compound  symmetry  theory  remark  energy of mixing from Cu2FeSiSe4 and Cu2CrSiSe4 in the I-42m structure [meV/atom]
Cu4CrFeSi2Se8  Amm2  SOGGA11  doubtful: it includes the strain energy of another functional's geometry  3.254